an individual Fe atom on the (0001) surface of Ti was studied in DFT (PBEsol) (remark: the program warned about an electronic state; functionals disagree on its spin), where its nearest-neighbor Ti distance at the lowest-energy site equals 2.22 Å, its adatom z coordinate at its ground-state site, with the clean surface's topmost atom at z = 0 equals 1.44 Å and its abs(μ_spin) on the adatom (Hirshfeld, lowest site) equals 0.04 μB.